HSE06 ΔSCF on r2SCAN+rVV10 geometries predicts that a Si atom (in H6NSi2; bonded to 3 H and N; one of 2 alike) of reacted trisilylamine (split into H6NSi2 (on Si) and SiH3 (on O)) on dried amorphous SiO2 surface with strained, exposed Si and a free OH density of 1.4 nm⁻² (adsorbate coverage of 0.69 per nm²) (remark: not checked against measurements; one small patch, and a learned potential made the glass; the surface is metastable, as it has a lower form; other products may be lower) has a Si 2p3/2 binding energy shift relative to Si bonded to 3 H and N in gas-phase SiH3(NSi2H6) of -0.19 eV.

PBEsol ΔSCF on r2SCAN+rVV10 geometries gives a Si atom (in C3H9Si; bonded to 3 C, and to 3 Ru of the surface) of reacted SiMe3Cl (split into C3H9Si (on Ru) and Cl (on Ru)) on clean Ru(0001) surface (adsorbate coverage of 0.99 per nm²) (remark: not checked against measurements; other products may be lower) a binding-energy shift ΔEB of the Si 2p3/2 level from that of Si bound to 3 C and Cl in gaseous (CH3)3SiCl after addition of the adsorbate-free surface's work function φ of -2.00 eV.